Simulation summary

According to r2SCAN, a Ga atom (bonded to 4 O; 3.19 Å from the defect) at an O vacancy (charge +2; the missing O was bonded to 2 In, 1 Ga and 1 Zn; nearest metals Ga at 2.1 Å, In at 2.2 Å, In at 2.7 Å, Zn at 2.9 Å and Ga at 3.1 Å) in a-InGaZnO4 at a low density of 4.75 g/cm³ (remark: such values missed their lab check; a learned potential made the glass; includes a lasting rearrangement of the glass) has a C_Q (e²qQ/h) of ⁷¹Ga of 24.4 MHz and a η_Q of 0.71.